DFT results

- Hf3Ge2Nb2N4 (P-6m2): r2SCAN formation energy -1.3 eV per atom
- Na3Lu4YAg2O10 (P-3m1): r2SCAN formation energy -2.8 eV per atom